With r2SCAN ΔSCF on HSE06 geometries, we obtain for an added F atom (bonded to 3 Hf at 2.20 to 2.31 Å; 2.1 Å into the amorphous HfO2 from the interface) at an O vacancy with added 2 F (charge 0; 1.4 Å into the amorphous HfO2 from the interface) in a stack of amorphous HfO2 on an amorphous InGa3Zn2O8 substrate (remark: atoms' shifts narrowly missed their lab check; one small model of the interface; includes a wider rearrangement of the stack) a core-level F 1s binding energy (on a scale that puts the mean O 1s line of the amorphous HfO2 at 531 eV, calibrated to one measured line of each element) of 686.51 eV.
With RPBE ΔSCF on r2SCAN+rVV10 geometries, we obtain for an F atom (in F5W; bonded to W; F-W 1.87 Å) of the adsorbed product of the step WF6 → WF5* + F* on bare Pt(111) (coverage 0.94 per nm²) (remark: its lab check passed, but had no case like this; the program warned about the relaxation's electronic state; the product may have lower forms; a charge-transfer final state, so the main line may lie higher) a F 1s binding energy (referenced to the Fermi level, calibrated to one measured line) of 683.58 eV.
With HSE06 ΔSCF, we obtain for an added F atom (bonded to 1 Al at 1.73 Å and 1 In at 2.30 Å with an angle of 117°; 2.3 Å into the amorphous Al2O3 from the interface) at an O vacancy with added F (charge +1; 2.3 Å into the amorphous Al2O3 from the interface) in a stack of amorphous Al2O3 on an amorphous InGaZnO4 substrate (remark: atoms' shifts narrowly missed their lab check; one small model of the interface) a core-level F 1s binding energy (on a scale that puts the mean O 1s line of the amorphous Al2O3 at 531 eV, calibrated to one measured line of each element) of 686.00 eV.
Calculations on an F atom (in a molecule with no bond to the surface; bonded to Si; accepting an H bond from O) of intact adsorbed SiMe3F on amorphous SiO2 with 4.1 OH per nm² (coverage 0.69 per nm²) with HSE06 ΔSCF on r2SCAN+rVV10 geometries (remark: its lab check passed, but had no case like this; one small patch, and a learned potential made the glass; the surface is metastable, as it has a lower form) yield a F 1s BE (vs. E_vac of the adsorbate-free surface, one-point calibration to experiment) of 691.60 eV.
With HSE06 ΔSCF on r2SCAN+rVV10 geometries, we obtain for an F atom (bonded to 2 Ga of the surface) of reacted ClF3 (split into Cl (on As), F (on As) and 2 × F (on Ga)) on bare GaAs(110) (coverage 0.74 per nm²) (remark: its lab check passed, but had no case like this; other products may be lower) a F 1s BE (vs. E_vac of the adsorbate-free surface, one-point calibration to experiment) of 689.67 eV.
With RPBE ΔSCF on r2SCAN+rVV10 geometries, we obtain for an F atom (in F4W; bonded to W, and to Ta of the surface; one of 3 alike) of reacted WF6 (split into F4W (on Ta) and 2 × F (on Ta)) on adsorbate-free Ta (110) facet (adsorption density 0.81 nm⁻²) (remark: its lab check passed, but had no case like this; other products may be lower) a F 1s binding energy (referenced to the Fermi level, calibrated to one measured line) of 685.27 eV.
With r2SCAN ΔSCF on r2SCAN+rVV10 geometries, we obtain for an F atom (bonded to H, and to Zr of the surface; donating an H bond to O) of intact adsorbed HF on hydroxylated monoclinic ZrO2(-111), with 4.5 bridging OH per nm² (coverage 0.75 per nm²) (remark: its lab check passed, but had no case like this; at best metastable, as a reacted form is lower) a F 1s BE (vs. E_vac of the adsorbate-free surface, one-point calibration to experiment) of 690.26 eV.
Calculations on an F atom (bonded to Si of the surface; F-surface Si 1.59 Å; one of 3 alike) of reacted SF6 (split into F2S (on N) and 4 × F (on Si)) on bare β-Si3N4(0001) (coverage 0.67 per nm²) with PBEsol ΔSCF on r2SCAN+rVV10 geometries (remark: its lab check passed, but had no case like this; the surface is metastable, as it has a lower form; other products may be lower) yield a F 1s BE (vs. E_vac of the adsorbate-free surface, one-point calibration to experiment) of 691.47 eV.